DFT results

Calculations on ScNaSi2O6 pyroxene with r²SCAN yield a distance to the convex hull of 0.0 meV/atom, a cohesive energy of 6.31 eV per atom and a ρ_calc of 3.21 g/cm3.